Simulation summary

C_O substitution in the TiN(001)/amorphous HfO2/TiN(001) sandwich, 2.3 Å from the electrode's outer plane at interface 1, at a site bonded to 2 Hf + 1 Ti, 8.6×10¹³ per cm²; LAK (remark: one site in one model; includes another atom's leaving its site); number of Bader electrons that the electrode gains from the defect: -0.86; Bader charge of the C atom: -1.98 e
interstitial O in a stack of amorphous HfO2 and amorphous SiO2 between TiN(001) electrodes with 1.7 more O per nm², 4.2 Å from the electrode's outer plane at interface 1 (with the amorphous HfO2), in the amorphous HfO2, 8.6×10¹³ per cm²; LAK (remark: one site in one model; the defect moves or rebonds away from this site); number of Bader electrons that the electrode gains from the defect: -0.93; Bader charge of the O atom: -1.31 e